Calculated properties

## monoclinic In$_2$Ga$_2$SSe$_3$ (Pm, monoclinic), (001) plane strained biaxially by -3.6%
HSE06+D3 results
first-shell S bond distance (max.): 2.524 Å

## monoclinic WAlO$_4$ (P2$_1$/c, monoclinic)
r2SCAN results
heat of formation: -2.59 eV/atom

## orthorhombic Zr$_2$Co$_2$Li (Immm, orthorhombic), ε_[010] = -2%, uniaxial
MS2 results
calculated energy gap: 0.00 eV

## monoclinic K$_2$TaNbO$_6$ (Cm, monoclinic), ε_[001] = +1%, uniaxial
PBEsol results
E$_{strained}$ − E$_{unstrained}$: 0.385 meV per atom
stress along the uniaxial loading direction (positive for tension): 1.017 GPa